Mg2GeSnO6 in Cc | PBE | hole mass (harmonic mean over directions): 5.054 m_e
K2PbSnO3 in C2 | LAK | mean electron effective mass: 0.49 electron masses
WMoS2Te2, two-dimensional crystal, +2.4% biaxial strain in its plane | PBEsol | computed band gap: 1.16 eV
Pb2TiRuO6 in Pmm2 | PBE | volume: 12.7 Å³ per atom
SnGe in P63mc | r2SCAN | density: 5.528 g/cm³ | mean distance to the nearest neighbour: 2.649 Å | lattice constant a: 4.318 Å | lattice constant c: 7.117 Å | shortest distance from Sn to another atom: 2.649 Å
CuNiF4 in Cmmm | PBE (remark: doubtful) | volume: 11.7 Å³ per atom
HfZr2TiSe8 in P2/m, -1% biaxial strain in the (100) plane | vdW-DF-cx | density of states within about 0.4 eV of the Fermi level: 0.193 states/eV per atom
orthorhombic Ca2Si in Pnma, -1% uniaxial strain along [010] | PBEsol (remark: doubtful: the gap is so narrow that the bands may be inverted) | mean electron effective mass: 0.20 electron masses
AlB7N6P2 in Pm, at 1.5 GPa | PBE+D3(BJ) | density of states within about 0.4 eV of the Fermi level: 0.119 states/eV per atom
ScGeInTe4, two-dimensional crystal | HSE06 (remark: doubtful: this k-mesh is coarse for a metal) | work function: 5.23 eV
SrMnSbF in P4/nmm, -1.5% uniaxial strain along [001] | PBEsol | net magnetic moment: 0.00 μB per atom
Na2TaNbO6 in R3, +2.25% shear strain between [1-100] and [0001] | PBE0@PBE | computed smallest direct gap: 7.040 eV